Task: estimate the HISS result for oxygen vacancy with 2 incorporated hydrogen atoms near the interface of monoclinic HfO2(001) on amorphous SiO2 (interface 1, 1.5 Å deep in the monoclinic HfO2) (remark: one site in one model; the passivant doesn't stay bonded at the defect; includes a wider rearrangement of the stack; its depth differs with its charge; the same calculation in HSE06 missed its lab check).
Answer: E(+4/+2) − Ev, m-HfO2 2.75 eV